DFT results

| Formula | Case | Functional | Result |
|---|---|---|---|
| polar Pca2₁ phase of Hf₀.₇₅Zr₀.₂₅O₂ with 6.25 cat.% Ba and compensating vacancies on 3.12% of O sites | stress-free, one quasi-random Hf23Zr7Ba2O62 cell, lowest unconstrained path found for polarization reversal in 32 formula units | r2SCAN+rVV10 | volume per cation site (at the transition state) 33.63 Å³; calculated band gap (at the transition state) 4.3 eV |
| wurtzite ZnO with Na on 4.17% of the cation sites and Ga on 4.17% of the cation sites | stress-free, one quasi-random Zn44Na2Ga2O48 cell, lowest unconstrained path found for polarization reversal in 48 formula units | r2SCAN+rVV10 | volume per cation site (at the transition state) 24.04 Å³; c/a ratio (at the transition state) 1.597; calculated band gap (at the transition state) 1.2 eV |
| Li/Ta co-doped zinc-blende AlN (16.7% Li and 16.7% Ta, as fractions of cation sites) | stress-free, one quasi-random Al32Li8Ta8N48 cell | r2SCAN+rVV10 | volume per cation site 22.32 Å³ |
| Sr/Ge co-doped zinc-blende AlN (16.7% Sr and 16.7% Ge, as fractions of cation sites) | stress-free, one quasi-random Al32Sr8Ge8N48 cell | r2SCAN+rVV10 | volume per cation site 23.74 Å³ |
| HfO₂:(Sr,Mo) in the polar Pca2₁ phase, on 3.12% and 3.12% of cation sites respectively | stress-free, one quasi-random Hf30SrMoO64 cell, uniform polarization reversal with oxygen crossing the cation planes, through Pbcm | r2SCAN+rVV10 | volume per cation site (at the transition state) 32.64 Å³; calculated band gap (at the transition state) 2.1 eV |
| polar orthorhombic (Pca21) Hf₀.₅Zr₀.₅O₂ with Sn on 6.25% of the cation sites | (001) film at 0% biaxial strain, one quasi-random Hf15Zr15Sn2O64 cell, uniform polarization reversal with the polar and spacer layers swapping roles | r2SCAN+rVV10 | volume per cation site (at the transition state) 33.58 Å³; calculated band gap (at the transition state) 4.6 eV |
| vacancy-compensated ZrO₂:Al (space group Pca21, 6.25 at.% Al on a cation basis, 1.56% of O sites empty, dopants filling neighboring cation planes ⊥ c in turn) | stress-free, Zr30Al2O63 cell | r2SCAN+rVV10 | volume per cation site 33.66 Å³; mean polar displacement of the anions from their fluorite sites 0.251 Å |
| polar Pca2₁ phase of ZrO₂ with 6.25 cat.% Lu and compensating vacancies on 1.56% of O sites | (111) film at -2% biaxial strain, one quasi-random Zr30Lu2O63 cell, uniform polarization reversal through the tetragonal structure | r2SCAN+rVV10 | volume per cation site (at the transition state) 33.60 Å³; calculated band gap (at the transition state) 4.1 eV |
| wurtzite GaN co-doped with Mg (16.7% of cation sites) and Ti (16.7% of cation sites) | (0001) film at +2% biaxial strain, one quasi-random Ga32Mg8Ti8N48 cell | r2SCAN+rVV10 | volume per cation site 23.93 Å³; c/a ratio 1.547; mean internal parameter u 0.3876; mean in-plane stress (positive if tensile) 6.5 GPa |
| polar orthorhombic (Pca21) ZrO2 with Zn on 6.25% of the cation sites and W on 6.25% of the cation sites | stress-free, one quasi-random Zr28Zn2W2O64 cell, uniform polarization reversal through the tetragonal structure | r2SCAN+rVV10 | volume per cation site (at the transition state) 33.83 Å³; calculated band gap (at the transition state) 3.1 eV |
| Al₀.₆₇Sc₀.₃₃N with dual cation substitution by Ca (8.33%) and Si (8.33%) in the layered-hexagonal (h-BN-type) phase, layers held planar | stress-free, one quasi-random Al24Sc16Si4Ca4N48 cell | r2SCAN+rVV10 | volume per cation site 22.83 Å³; c/a ratio 1.226 |
| polar Pca2₁ phase of ZrO₂ with 6.25 cat.% Mg and compensating vacancies on 3.12% of O sites | clamped to the polar phase's (001) plane at +2% biaxial strain, in its own lowest orientation, one quasi-random Zr30Mg2O62 cell | r2SCAN+rVV10 | volume per cation site 34.59 Å³; mean in-plane stress (positive if tensile) 5.5 GPa |